| Compound | Symmetry | Theory | Result |
|---|---|---|---|
| Cs2LiAsS4 | Cmc21 | r2SCAN + spin-orbit coupling | valence spin splitting 0.00 meV; conduction spin splitting 3 meV |
| C9H21O4P | P63 | r2SCAN + spin-orbit coupling | valence spin splitting 2 meV; conduction spin splitting 0.00 meV |
| LiTl2AlCl6 | Fm-3m | r2SCAN + spin-orbit coupling | valence spin splitting 0.00 meV; valence spin splitting coefficient α 0.00 eV Å; conduction spin splitting 0.00 meV; conduction spin splitting coefficient α 0.00 eV Å |
| C4H12AlLi | P21/c | r2SCAN + spin-orbit coupling | valence spin splitting 0.00 meV; valence spin splitting coefficient α 0.00 eV Å; conduction spin splitting 0.00 meV; conduction spin splitting coefficient α 0.00 eV Å |
| Na2SiTeO6 | R3 | r2SCAN + spin-orbit coupling | valence spin splitting 3 meV; conduction spin splitting 0.00 meV |
| NaBa2AlP3 | C2/m | r2SCAN + spin-orbit coupling | valence spin splitting 0.00 meV; valence spin splitting coefficient α 0.00 eV Å; conduction spin splitting 0.00 meV; conduction spin splitting coefficient α 0.00 eV Å |
| α-PbSnF4 | P4/nmm | r2SCAN + spin-orbit coupling | valence spin splitting 0.00 meV; valence spin splitting coefficient α 0.00 eV Å; conduction spin splitting 0.00 meV; conduction spin splitting coefficient α 0.00 eV Å |
| C17H11N5O2 | P-1 | r2SCAN + spin-orbit coupling | valence spin splitting 0.00 meV; valence spin splitting coefficient α 0.00 eV Å; conduction spin splitting 0.00 meV; conduction spin splitting coefficient α 0.00 eV Å |
| CsTl3Se2 | C2/m | r2SCAN + spin-orbit coupling | valence spin splitting 0.00 meV; valence spin splitting coefficient α 0.00 eV Å; conduction spin splitting 0.00 meV; conduction spin splitting coefficient α 0.00 eV Å |
| ThOs4P12 | Im-3 | r2SCAN + spin-orbit coupling | valence spin splitting 0.00 meV; valence spin splitting coefficient α 0.00 eV Å; conduction spin splitting 0.00 meV; conduction spin splitting coefficient α 0.00 eV Å |
| NaBi3O4I2 | Amm2 | r2SCAN + spin-orbit coupling | valence spin splitting 6 meV; conduction spin splitting 370 meV; conduction spin splitting coefficient α 2.1 eV Å |
| Ba2RhPaO6 | Fm-3m | r2SCAN + spin-orbit coupling | valence spin splitting 0.00 meV; valence spin splitting coefficient α 0.00 eV Å; conduction spin splitting 0.00 meV; conduction spin splitting coefficient α 0.00 eV Å |
| Mg2(PO4)(OH)·3H2O | P21/c | r2SCAN + spin-orbit coupling | valence spin splitting 0.00 meV; valence spin splitting coefficient α 0.00 eV Å; conduction spin splitting 0.00 meV; conduction spin splitting coefficient α 0.00 eV Å |
| C6H12N4O6 | P21/c | r2SCAN + spin-orbit coupling | valence spin splitting 0.00 meV; valence spin splitting coefficient α 0.00 eV Å; conduction spin splitting 0.00 meV; conduction spin splitting coefficient α 0.00 eV Å |
| NaBe2GaCl6 | C2/c | r2SCAN + spin-orbit coupling | valence spin splitting 0.00 meV; valence spin splitting coefficient α 0.00 eV Å; conduction spin splitting 0.00 meV; conduction spin splitting coefficient α 0.00 eV Å |
| C17H20AlNS | P-1 | r2SCAN + spin-orbit coupling | valence spin splitting 0.00 meV; valence spin splitting coefficient α 0.00 eV Å; conduction spin splitting 0.00 meV; conduction spin splitting coefficient α 0.00 eV Å |